Crystal & Space group & System & Method & Remark & Result \\
\hline
quartz (SiO$_2$) & P3$_2$21 & Fe interstitial, charge +2, spin 2, about C1 symmetry, nucleus: O with 2 Si at 1.65 to 1.68 Å and 1 Fe at 2.21 Å, 2.21 Å from the atom with the most spin & HSE06 & - & isotropic ¹⁷O hyperfine constant A$_{iso}$ -9.19 MHz; ¹⁷O dipolar hyperfine coupling T (A∥ = a$_{iso}$ + 2T) -1.72 MHz; ¹⁷O quadrupole coupling constant 4.86 MHz; quadrupole asymmetry parameter 0.88; Voronoi atomic spin population ρ 0.034 electrons; N$_s$↑ − N$_s$↓ in the atom's PAW sphere 0.004 electrons \\
monoclinic HfO$_2$ & - & Ru atom occupying a Hf lattice site, charge -1, spin 1/2, about C1 symmetry, nucleus: O with 3 Hf at 2.12 to 2.24 Å and 1 Ru at 2.18 Å, 2.18 Å from the atom with the most spin & r2SCAN on HSE06 geometries & in a test radical the isotropic part was over 25% off the all-electron value & isotropic ¹⁷O hyperfine constant A$_{iso}$ -12.6 MHz; ¹⁷O dipolar hyperfine coupling T (A∥ = a$_{iso}$ + 2T) -4.35 MHz \\
α-Al2O3 & R-3c & Si on Al's site next to a vacancy of O, charge 0, spin 1/2, about C1 symmetry, nucleus: O with 3 Al at 1.81 to 1.90 Å, 2.2 Å from the atom with the most spin & DD-PBE0 on HSE06 geometries & this charge is never the stable one & isotropic ¹⁷O hyperfine constant A$_{iso}$ -48.3 MHz; ¹⁷O dipolar hyperfine coupling T (A∥ = a$_{iso}$ + 2T) -6.90 MHz; ¹⁷O quadrupole coupling constant 2.12 MHz; Voronoi atomic spin population ρ 0.044 electrons \\
wurtzite ZnO & P63mc & Cu on Zn's site next to F on O's site, charge +1, spin 1/2, about Cs symmetry, nucleus: O with 4 Zn at 1.97 to 1.98 Å, 5.05 Å from the atom with the most spin & PBEsol on HSE06 geometries & - & isotropic ¹⁷O hyperfine constant A$_{iso}$ -2.03 MHz; ¹⁷O dipolar hyperfine coupling T (A∥ = a$_{iso}$ + 2T) -1.72 MHz; ¹⁷O quadrupole coupling constant -0.53 MHz; Voronoi atomic spin population ρ 0.010 electrons \\
zircon-type HfSiO$_4$ & - & vacancy on the Si sublattice, charge 0, spin 1, about C1 symmetry, nucleus: O with 2 Hf at 1.97 Å, 2.38 Å from the atom with the most spin & PBEsol on HSE06 geometries & a lower, rearranged state exists; the state is in doubt & isotropic ¹⁷O hyperfine constant A$_{iso}$ -10.3 MHz; ¹⁷O dipolar hyperfine coupling T (A∥ = a$_{iso}$ + 2T) -6.52 MHz; ¹⁷O quadrupole coupling constant -1.11 MHz; Voronoi atomic spin population ρ 0.094 electrons \\
ordered Hf$_{0.5}$Zr$_{0.5}$O$_2$ & Pc & defect pair of a C atom occupying an O lattice site and a vacancy on the O sublattice, polar orthorhombic phase, Hf and Zr in alternate (001) planes, charge +3, spin 1/2, on the O site with 1 Hf and 2 Zr at a mean 2.11 Å and the O site with 2 Hf and 1 Zr at a mean 2.11 Å, about C1 symmetry, nucleus: O with 2 Hf at 2.13 to 2.28 Å and 2 Zr at 2.16 to 2.22 Å, 2.69 Å from the atom with the most spin & DD-PBE0 on HSE06 geometries & - & isotropic ¹⁷O hyperfine constant A$_{iso}$ -5.79 MHz; ¹⁷O dipolar hyperfine coupling T (A∥ = a$_{iso}$ + 2T) -5.65 MHz; ¹⁷O quadrupole coupling constant -0.69 MHz; Voronoi atomic spin population ρ 0.039 electrons \\
Ga1 In1 O4 Zn1 & P2/m & vacancy on the Ga sublattice, Ga and Zn ordered in rows, charge 0, spin 1/2, about C1 symmetry, nucleus: O with 1 Zn at 1.99 Å and 3 In at 2.15 to 2.18 Å, 2.8 Å from the atom with the most spin & HSE06 & the state is in doubt & isotropic ¹⁷O hyperfine constant A$_{iso}$ 3.30 MHz; ¹⁷O dipolar hyperfine coupling T (A∥ = a$_{iso}$ + 2T) -3.71 MHz; ¹⁷O quadrupole coupling constant -0.96 MHz; quadrupole asymmetry parameter 0.63; Voronoi atomic spin population ρ 0.017 electrons; p-orbital spin population in the atom's PAW sphere 0.015 electrons \\
sinoite (Si$_2$N$_2$O) & - & defect pair of a F atom occupying an O lattice site and a vacancy on the N sublattice, charge +1, spin 1/2, about C1 symmetry, nucleus: O with 2 Si at 1.60 to 1.64 Å, 3.82 Å from the atom with the most spin & HSE06 & this charge is never the stable one & isotropic ¹⁷O hyperfine constant A$_{iso}$ -51.2 MHz; ¹⁷O dipolar hyperfine coupling T (A∥ = a$_{iso}$ + 2T) -5.53 MHz; ¹⁷O quadrupole coupling constant -5.14 MHz; quadrupole asymmetry parameter 0.23; Voronoi atomic spin population ρ 0.039 electrons; N$_s$↑ − N$_s$↓ in the atom's PAW sphere 0.006 electrons \\
bixbyite In$_2$O$_3$ & Ia$\bar{3}$ & defect pair of a Ti atom occupying an In lattice site and an O interstitial, charge 0, spin 1/2, on the In site with 6 O at a mean 2.19 Å, about C1 symmetry, nucleus: O with 1 Ti at 2.10 Å, 3 In at 2.12 to 2.23 Å and 1 O at 2.40 Å, 2.4 Å from the atom with the most spin & DD-PBE0 on HSE06 geometries & this charge is never the stable one & isotropic ¹⁷O hyperfine constant A$_{iso}$ -10.3 MHz; ¹⁷O dipolar hyperfine coupling T (A∥ = a$_{iso}$ + 2T) -5.62 MHz; Voronoi atomic spin population ρ 0.031 electrons \\
anatase TiO$_2$ & - & Fe atom occupying a Ti lattice site, charge 0, spin 2, about D2d symmetry, nucleus: O with 2 Ti at 1.91 to 1.95 Å and 1 Fe at 1.96 Å, 1.96 Å from the atom with the most spin, mean of 4 alike & r2SCAN on HSE06 geometries & in a test radical the isotropic part was over 25% off the all-electron value & isotropic ¹⁷O hyperfine constant A$_{iso}$ -15.2 MHz; ¹⁷O dipolar hyperfine coupling T (A∥ = a$_{iso}$ + 2T) -1.36 MHz \\